DFT results

compound  symmetry  system  theory  remark  result
gas-phase dissociative electron attachment e⁻ + Al(C5Me5)Me2 → Al(C5Me5)Me + CH3⁻  -  -  r2SCAN-D4//ωB97X-D3(BJ)  not checked against measurements  0 K thermochemical threshold energy 3.13 eV
amorphous Al2O3 with 7.2 OH per 100 Å² of surface  -  reaction O-H* + MoCl5 → O-MoCl4* + HCl at a full inhibitor layer of methanesulfonic acid (bound by MeSO3H + OH* → CH3SO3* + H2O; 3.6 per nm²), less one molecule per cell,, slab cell with a surface area of 1.11 nm²  r2SCAN+rVV10  not checked against measurements; one patch of a glass that a learned potential made; the slab has a lower form  apparent activation energy relative to the separated reactants -0.23 eV; energy barrier with respect to the adsorbed state 0.90 eV; shift of the transition-state energy by the inhibitor, inhibited less uninhibited surface, each at its best site 1.09 eV; overall energy change of reaction from isolated reactants to isolated products -0.55 eV
Al(CH3)2Cl* fragmentation step giving Al(CH3)Cl* + CH3* on an IrAl(110) slab with an Al/Ir mixed termination  -  -  harmonic transition-state theory on r2SCAN+rVV10//rev-vdW-DF2  the same calculation in rev-vdW-DF2 missed its lab check on barriers; only an estimate, as no saddle converged  log10 of the forward rate constant in s⁻¹ at 200 °C 11.7; log10 of the forward rate constant in s⁻¹ at 300 °C 12.1; log10 of the forward rate constant in s⁻¹ at 400 °C 12.4; log₁₀(k_−1/s⁻¹), reverse step, per site with θ = 1 for each reacting adsorbate, T = 300 °C 9.4; log₁₀ of the surface reaction probability per collision from the gas phase at 300 °C 0.0
I-loss channel forming Fe(CO)4⁻ in DEA to gaseous FeI(CO)4  -  -  PBE0-D3(BJ)//ωB97X-D3(BJ)  not checked against measurements  0 K thermochemical threshold energy 0.03 eV
amorphous InGaZnO4 of low density (4.75 g/cm³)  -  Zn atom (bonded to 4 O and 1 H; to 5 O without the defect; 1.74 Å from the defect) at an O vacancy holding one H (charge -1; as H on metal; the missing O was bonded to 1 In, 1 Ga and 2 Zn; nearest metals Zn at 1.7 Å, Ga at 2.0 Å, Zn at 2.3 Å, In at 2.5 Å and Zn at 3.2 Å)  r2SCAN meta-GGA  such values missed their lab check; a learned potential made the glass; it may ionize in a larger cell; metals trap two of the electrons, and in HSE06 such forms are almost never as stable as charge +1  ⁶⁷Zn C_Q 13.3 MHz; quadrupolar asymmetry parameter η_Q 0.70
dissociation of adsorbed SiF3CH3 into adsorbed SiF2CH3 and an adsorbed F atom on Ni-terminated δ-Ni2Si(100) (axes b < a < c)  -  -  rev-vdW-DF2  not checked against measurements  energy of reaction with all species adsorbed separately 0.12 eV
beta-Si3N4  -  chromium-for-silicon substitution (Cr_Si), most stable geometry for each charge state  HSE06 hybrid DFT  the supercell may bias an open shell's anisotropy; not checked against measurements  slope of defect formation energy vs. (001) biaxial tensile strain, charge state -1, Fermi level at VBM -103 meV/%; strain sensitivity of the defect formation energy under [100] uniaxial tensile stress, signed minimum over orientations (q = -1, Fermi level at VBM) -53 meV/%; formation energy change per unit tensile strain under [100] uniaxial stress, highest value over orientations, q = -1, E_F at the valence band maximum -11 meV/%
oxygen interstitial close to the amorphous SiO2/amorphous InGaZnO4 interface  -  inside the amorphous InGaZnO4 film, 3.0 Å off interface 2, +1 state bonded to 1 indium and 1 oxygen, -2 state bonded to 3 indium  HSE06 hybrid DFT  one site in one model; its depth differs with its charge  total spin moment in charge state -2 0.00 μ_B; closest-neighbor bond length of the O atom, to In, charge state -2 2.028 Å; atomic charge of O in the intrinsic atomic orbital basis, charge state -2 -0.84 e
Y3In5  Cmcm  r2SCAN structure, axes b < a < c  HSE06 + Boltzmann transport with a constant relaxation time  the same calculation in r2SCAN missed its lab check on Hall coefficients for a constant mean free path; the mean Hall coefficient's sign depends on the scattering that is assumed  ordinary R_H (B ∥ a, B → 0, 295 K) -0.974 ×10⁻¹⁰ m³/C; ordinary Hall coefficient for B ∥ b and ω_cτ ≪ 1 at 295 K (R_H < 0 for electrons) -5.45 ×10⁻¹⁰ m³/C; normal Hall coefficient at 295 K in a weak magnetic field parallel to c (negative for n-type conduction) -6.07 ×10⁻¹⁰ m³/C; orientationally averaged weak-field ordinary Hall coefficient at 295 K -4.16 ×10⁻¹⁰ m³/C
CNH2* → CNH* + H* on Mo(110)  -  -  harmonic transition-state theory on rev-vdW-DF2  this method missed its lab check on barriers  log10 of the forward rate constant in s⁻¹ at 200 °C 3.3; log10 of the forward rate constant in s⁻¹ at 300 °C 5.0; log10 of the forward rate constant in s⁻¹ at 400 °C 6.3; log₁₀(k_−1/s⁻¹), reverse step, per site with θ = 1 for each reacting adsorbate, T = 300 °C -2.0
isolated neutral Ge–Ta atom pair  -  lowest state found, E(AB) − E(A) − E(B)  scalar-relativistic ωB97M-V  not checked against measurements; lacks spin-orbit coupling, which matters here  interaction energy at a separation of 1.6 Å 11.02 eV; interaction energy at a separation of 1.8 Å 2.617 eV; interaction energy at a separation of 2 Å -0.849 eV; interaction energy at a separation of 2.2 Å -1.903 eV
gas-phase reaction HfCl3(OtBu) → HfCl3(OH) + Me2C=CH2  -  -  ωB97M(2)//PBE0-D3(BJ)  not checked against measurements  reaction enthalpy at 298 K 89.6 kJ/mol